Computed values

Task: estimate the PBEsol on HSE06 geometries result for the S–vacancy complex (S_Ge–V_Ge) in alpha-Ge (at the measured lattice, charge +1, spin 1/2, about Cs symmetry, nucleus: Ge with 4 Ge at 2.44 to 2.47 Å, 4.19 Å from the atom with the most spin, mean of 2 alike) (remark: probably depends on the cell's size; sensitive to the k-mesh; rough, as it's sensitive to the k-mesh; the isotropic part lacks core polarization).
Answer: ⁷³Ge Fermi contact hyperfine interaction -6.13 MHz and b(⁷³Ge) (hyperfine tensor with A∥ = a + 2b) -1.91 MHz